Simulation summary

Task: estimate the PBEsol result for orthorhombic ZrFe<sub>4</sub>SiGe (#65).
Answer: calculated electronic band gap 0.00 eV

Task: estimate the HSE06 result for Cd substituting for Sn (9-fold site) in Ba3In2Sn3 (Cmcm) (16.7% Cd).
Answer: DOS near E<sub>F</sub> (about ±0.4 eV) 0.332 states/eV per atom